tetragonal SrCa3Hg2Ge2 (space group P-4m2, tetragonal)
functional: MS-B86bl
mixing enthalpy with respect to Fm-3m Sr2HgGe and Fm-3m Ca2HgGe: 9.292 meV atom⁻¹

tetragonal Sr3CaHg2Ge2 (space group P-4m2, tetragonal)
functional: MACE-MPA-0 (machine-learned potential)
remark: doubtful
mixing enthalpy with respect to Fm-3m Sr2HgGe and Fm-3m Ca2HgGe: 8.856 meV atom⁻¹